DFT results

- rhombohedral LiAl₂Mo₃O₈ [R3̄m]: r2SCAN+U formation energy -2.47 eV per atom
- orthorhombic Fe₂Al₅Ge₃ [Pmma]: r²SCAN formation energy -0.11 eV per atom
- orthorhombic LiTa₃N₄ [Pmma]: r²SCAN formation energy -1.36 eV per atom
- Y2Ge3N4 [I4/mmm]: r²SCAN formation energy -0.63 eV per atom
- hexagonal V₂WB₂C₂ [P6₃/mmc], ISPIN = 1: r²SCAN formation energy -0.47 eV per atom
- rhombohedral YIn₂N₃ [R3m]: r²SCAN formation energy -0.64 eV per atom
- monoclinic YBe[BO₃(OH)](OH) [P2₁]: r2SCAN+rVV10 formation energy -2.54 eV per atom
- tetragonal AlMo₄N₅ [I4̄]: r²SCAN formation energy -0.59 eV per atom
- triclinic Si₃As₂Se₃ [P1̄]: r2SCAN+rVV10 formation energy -0.29 eV per atom
- tetragonal Fe₂AuAs [P4/mmm]: r2SCAN+rVV10 formation energy 0.20 eV per atom
- hexagonal LuFe₄B [P6/mmm]: r²SCAN formation energy -0.19 eV per atom
- tetragonal BaTe₂ [I4/mcm]: r²SCAN formation energy -1.43 eV per atom
- tetragonal BaCo₂O₄ [I4₁/a]: r²SCAN formation energy -1.73 eV per atom
- Mn2B [P6222]: r²SCAN formation energy -0.28 eV per atom [experimental value: Mn2B (tetragonal, I4/mcm): formation enthalpy = -91.6 kJ/mol, or -0.316 eV/atom (298 K)]
- orthorhombic Mn₂P [Cmcm]: r²SCAN formation energy -0.33 eV per atom
- trigonal CaAlGe₃ [P3̄m1]: r²SCAN formation energy -0.39 eV per atom
- trigonal Sc₂TaC₂ [P3̄m1]: r²SCAN formation energy -0.77 eV per atom
- triclinic IrSi₂O₆ [P1̄], ISPIN = 1: r2SCAN+rVV10 formation energy -2.20 eV per atom
- orthorhombic TiPtCu₂ [Pmm2]: r²SCAN formation energy -0.39 eV per atom
- CuAuSe [I41/a]: r2SCAN+rVV10 formation energy 0.14 eV per atom
- monoclinic ZrTaB₂ [P2₁/m], ISPIN = 1: r²SCAN formation energy -0.80 eV per atom
- tetragonal Hf₄TaBC₄ [I4/m]: r²SCAN formation energy -0.96 eV per atom
- trigonal CsTl₂Fe₃O₆ [P321]: r2SCAN+rVV10 formation energy -1.51 eV per atom
- monoclinic MgZnGa₂O₅ [P2/m], ISPIN = 1: r2SCAN+U formation energy -2.27 eV per atom